Calculations on a (10-17)-oriented Dy₂CO surface in R-3m with r2SCAN meta-GGA yield a surface energy of 1.28 J/m2.

Calculations on a (001)-oriented Mn₂Pd₃ surface in I4/mmm with r2SCAN meta-GGA yield a surface energy of 1.40 J/m2.

Calculations on a (110)-oriented PtZnGe surface in F-43m with r2SCAN meta-GGA yield a surface energy of 1.05 J/m2.

With r2SCAN meta-GGA, we obtain for a (010)-oriented Ba₂SiSe₄ surface in P2₁/m a surface energy of 0.33 J/m2.

With r2SCAN meta-GGA, we obtain for a (110)-oriented Ta₂Ru surface in I4/mmm a surface energy of 2.71 J/m2.

With r²SCAN+rVV10, we obtain for a (210)-oriented Ca₃Au₂Bi surface in Pnma a surface energy of 0.79 J/m2.

With r2SCAN meta-GGA, we obtain for the (103) surface of CuMg2AlSe4 in I-42m a surface energy of 0.57 J/m2.

Calculations on a (211)-oriented ZrW₇ surface in Im-3m with r2SCAN meta-GGA yield a surface energy of 3.40 J/m2.

Calculations on a (10-11)-oriented In₃Te surface in R-3m with r²SCAN+rVV10 yield a surface energy of 0.54 J/m2.

Calculations on a (320)-oriented Lu₂TiO₅ surface in Ama2 with r2SCAN meta-GGA yield a surface energy of 1.05 J/m2.

With r2SCAN meta-GGA, we obtain for the (211) surface of Th2Ge in I4/mcm a surface energy of 1.33 J/m2.

With r2SCAN meta-GGA, we obtain for the (20-1) surface of jeppeite (K2Ti6O13) in C2/m a surface energy of 0.76 J/m2.

With r2SCAN meta-GGA, we obtain for a (010)-oriented Cd₄Te₃Se surface in Pmm2 a surface energy of 0.28 J/m2.

With r2SCAN meta-GGA, we obtain for a (010)-oriented Zr₂Ni₆Cu surface in C2/m (treated as non-magnetic) a surface energy of 2.35 J/m2.

Calculations on a (061)-oriented Th₂Cu₂Sn surface in Cmmm with r2SCAN meta-GGA yield a surface energy of 1.26 J/m2.

Calculations on a (01-11)-oriented Mg₂Ni₂Sn surface in P-3m1 (treated as non-magnetic) with r²SCAN+rVV10 yield a surface energy of 1.26 J/m2.